DFT results

1. CoNi3Si8 (Pmmm), biaxially strained by -2% in the (001) plane: PBE maximum first-shell bond length around cobalt 2.313 Å, lattice strain Δd/d_0 of the (001) planes 1.644 %